Calculated properties

Ge-doped polar orthorhombic Hf0.5Zr0.5O2 (Pca2₁) with Ge on 6.25% of cation sites, (111) film at 0% biaxial strain, one quasi-random Hf15Zr15Ge2O64 cell, uniform polarization reversal with oxygen crossing the cation planes, through Pbcm | r²SCAN (remark: not checked against measurements) | switching barrier: 182.9 meV per formula unit | energy of the reversed state relative to the start, with the dopants left in place: 0.1 meV per formula unit | spontaneous polarization (half the charge switched along c): 79.3 μC/cm²
AlBr* on Mo(321) | rev-vdW-DF2 (remark: some starts fell apart, so it may be short-lived) | shortest bond from adsorbate Al to surface Mo: 2.58 Å | shortest bond from adsorbate Br to surface Mo: 2.73 Å | Al-Br bond length within the adsorbate: 2.60 Å
monoclinic HfO2 (P21/c), Si on Hf's site next to Sn on Hf's site, charge -2, C1 symmetry, local vibrational mode: the 2nd highest of 3 | r²SCAN (remark: its lab check passed, but had no case like this; the structure may be metastable in r2SCAN) | isotope shift of the harmonic wavenumber (³⁰Si in place of ²⁸Si at the defect's Si): -7.7 cm-1
otherwise Br-saturated Si(001)(2×1), reaction Si2H6(g) → SiH3* + SiH3* (dissociative adsorption) at the two atoms of one dimer (bare Si and bare Si), 2.36 nm² cell | transition-state theory on r2SCAN+rVV10 (remark: this method missed its lab check on barriers) | log10 of the rate constant of crossing the barrier in s⁻¹ (from the adsorbed state, 800 °C): 8.9 | log10 of the rate constant of crossing the barrier in s⁻¹ (from the adsorbed state, 1000 °C): 9.4
a-SiOCN containing 11 at.% H (Si40O40N18C10H14 cell), one H2 molecule, at one cell's bottleneck, in a ring of 11 Si, 5 N and 6 O atoms, centred 1.84 Å from the nearest atom of the undisturbed glass, closest contact H to H 1.86 Å | r2SCAN+rVV10 (remark: not checked against measurements; the glass is a bond-switching model; one of the path's saddles is unconfirmed, so the barrier may be too low) | barrier to permeation (highest point of the easiest path through the glass, relative to the free gas): 0.00 eV | barrier to diffusion (highest point of the easiest path through the glass, relative to the lowest site): 0.13 eV | zero-point correction to the barrier to permeation: 0.09 eV
underdense amorphous InGaZnO4 of density 4.75 g/cm³, Ga atom (bonded to 4 O; 3.36 Å from the defect) at an O vacancy (charge 0; the missing O was bonded to 2 In and 1 Ga; nearest metals Ga at 1.6 Å, In at 1.8 Å, In at 2.4 Å, Ga at 3.4 Å and In at 3.6 Å) | HSE06 on r2SCAN geometries (remark: such values missed their lab check; a learned potential made the glass) | quadrupole coupling C_Q of ⁷¹Ga: 13.6 MHz
amorphous multicomponent oxide with In, Ga and Zn cations in a mole ratio of 4:2:3, In atom (with a share of the trapped electrons; neighbours O at 2.18, 2.19, 2.20 and 2.30 Å; nearest metal In at 3.03 Å; 1.41 Å from the defect) at an O vacancy holding one H (charge -1; as H on metal; the missing O was bonded to 1 In, 1 Ga and 2 Zn; nearest metals In at 1.4 Å, In at 2.1 Å, In at 2.1 Å, Zn at 3.0 Å and Ga at 3.4 Å) | r²SCAN (remark: such values missed their lab check, which had only other elements; a learned potential made the glass; metals trap two of the electrons, and in HSE06 such forms are almost never as stable as charge +1; the sign means little, as η is near 1) | quadrupole coupling C_Q of ¹¹⁵In: -117 MHz | field-gradient asymmetry η: 0.96
bare Cu(111), reaction AlMe2(OiPr) → C5H12AlO* + H* (by C-H scission; AlMe2(OiPr) = isopropoxodimethylaluminium) at a full inhibitor layer of acetic acid (bound by AcOH → C2H3O2* + ½ H2; 6.7 per nm²), less one molecule per cell,, 1.48 nm² cell, gas at 10 Pa | transition-state theory on r2SCAN+rVV10 (remark: not checked against measurements; the inhibitors move aside, over an unknown barrier; with estimated vibrations) | log10 of the prefactor of the reaction from the adsorbed state in s⁻¹ (250 °C): 13.3 | log10 of the rate constant of the reaction from the adsorbed state in s⁻¹ (250 °C): -0.8
β-Si3N4 (P63/m), Ti on Si's site next to interstitial H, charge 0, spin 1/2, about Cs symmetry | PBEsol on HSE06 geometries | net spin on all the H atoms: 0.02 electrons | net spin on all the N atoms: 0.11 electrons | net spin on all the Si atoms: 0.09 electrons | net spin on all the Ti atoms: 0.78 electrons
α-cristobalite SiO2(101) with 4.9 single Si-OH groups per nm², reaction O-Hf(MeCp)2(OMe)* + H2O → O-Hf(MeCp)2(OH)* + MeOH (co-reactant's ligand exchange; following O-H* + Hf(MeCp)2Me(OMe) → O-Hf(MeCp)2(OMe)* + CH4; the grafted Hf is bonded to one O of the surface), 1.63 nm² cell | r2SCAN+rVV10 | lower bound on the transition state's imaginary frequency: 407 cm-1
the reaction CH3CC* → CH3* + C2* on Al-terminated RuAl(100) | optB88-vdW//rev-vdW-DF2 (remark: the same calculation in rev-vdW-DF2 missed its lab check) | activation barrier from the adsorbed reactant: 1.07 eV
Co (P63/mmc), free-standing 0.43 nm thick (10-10) film, 4 atomic layers, both faces Co-terminated and cut 0.71 Å above the next layer, 300 K, current along [1-210] | RPBE on rescaled PBEsol geometries (remark: not checked against measurements) | ballistic conductance per width (Fermi level shifted by -0.2 eV): 8.02 G₀/nm | ballistic conductance per width (Fermi level shifted by -0.1 eV): 7.65 G₀/nm | ballistic conductance per width (Fermi level shifted by +0.1 eV): 8.43 G₀/nm | ballistic conductance per width (Fermi level shifted by +0.2 eV): 8.20 G₀/nm